Calculations on the (11-20) Ni2AuSn2 surface (P3m1) (slab thickness = 6.4 Å) with DFT (r2SCAN) yield a surface energy of 1.0 J/m².
With r2SCAN+D3(BJ)-ATM, we obtain for ZrV7C4S4 (C2/m) (two solute atoms near each other) a near-Fermi-level density of states (DOS, window half-width ≈ 0.4 eV) of 0.640 states/eV per atom and a binding energy E_b of the defect pair (negative for attraction) of -0.177 eV.
With DFT (r2SCAN), we obtain for ScInGaAlAs4 (Pm) a maximum zone-centre vibrational frequency of the computational cell of 340.8 cm-1 and an energy relative to the composition-weighted average of In2GaAlAs4 and Sc2GaAlAs4 in their Amm2 forms of 2.045 meV/atom.
Calculations on the Y(Sc) defect (site 2 of 2) in Sc2TaNbO8 (P2) (on 1 of 4 sublattice sites) with HSE03 yield a theoretical largest energy gap near the Fermi level of 5.051 eV and a theoretical energy of the lowest unoccupied state relative to the highest occupied state of 5.051 eV.
Calculations on the (010) Ca3Ir2Ge4 surface (C2/m) (slab thickness = 4.3 Å) with vdW-DF3-opt2 yield a work function Φ of 3.9 eV.
With hybrid DFT (HSE06), we obtain for the (010) surface of BiAsS3 (Pnma) (3.8 Å film) a theoretical smallest direct gap of 2.991 eV.
Calculations on Zr2Sn3Se10 (C2/m) with r2SCAN+D3(BJ) yield a volume of 26 Å³ per atom.
With DFT (r2SCAN), we obtain for the Zr(Ta) defect in Ta2AlC MAX phase (6.25% Zr substitution) a near-Fermi-level density of states (DOS, window half-width ≈ 0.4 eV) of 0.288 states/eV per atom.
With AM05, we obtain for the neutral Si(Li) defect in Li2IrSi3 (P63/mmc) (36-atom supercell, elemental reference states) (remark: doubtful: it includes the strain energy of another functional's geometry) a formation enthalpy of 1.4 eV.
Calculations on HfTi3N4 (C2/m) with hybrid DFT (HSE06) yield a near-Fermi-level density of states (DOS, window half-width ≈ 0.4 eV) of 0.333 states/eV per atom.
With r2SCAN+rVV10, we obtain for the (11-20) surface of ZrNiAuAl (P-3m1) (10.6 Å film) a surface energy of 2.1 J/m².
With HSE06+D3, we obtain for a sheet of Mo2SSe2Te (C2/m) (2 layers) a theoretical smallest direct gap of 1.814 eV.
With BEEF-vdW, we obtain for IrRhAl2 (Fm-3m) a theoretical band gap E_g of 0.0 eV.
With DFT (r2SCAN), we obtain for the Sn(Al) defect in LaRhAl4Si2 (P4/mmm) (on 1 of 16 sublattice sites) a lattice parameter a of 4.285 Å, a lattice parameter c of 8.024 Å, an average nearest-neighbor distance at the 9-coordinate dopant site of 2.863 Å and a relative change in volume per atom of 1.447 %.
Calculations on In4GaAl3P8 (Pm) with DFT (LDA) yield a theoretical largest energy gap near the Fermi level of 0.896 eV and a theoretical energy of the lowest unoccupied state relative to the highest occupied state of 0.896 eV.
With DFT (LDA), we obtain for the (0001) facet of low quartz (SiO2) (slab thickness = 5.5 Å) an E_vac − E_CBM of 4.6 eV. In experiments on SiO2 (phase not stated), the electron affinity is 0.9 eV.